Simulation summary

orthorhombic Na2O (disodium oxide) in Pnma, no. 62 | HSEsol | calculated E_g (direct) 3.141 eV
Al5P4Bi in I-4 | PET-OMat-S (machine-learned potential) | V/N 22.8 Å³/atom